First-principles data

AlMe3 adsorbed on amorphous SiO2 with 4.1 OH per nm², coverage 0.69 per nm², intact by HSE06-D3//r2SCAN+rVV10 (remark: the same calculation in r2SCAN+rVV10 missed its lab check; one small patch, and a learned potential made the glass; counts from the monomer, though the vapour can be largely dimers; the surface is metastable, as it has a lower form; at best metastable, as a reacted form is lower in r2SCAN+rVV10) → ΔE_ads (negative means binding) -1.10 eV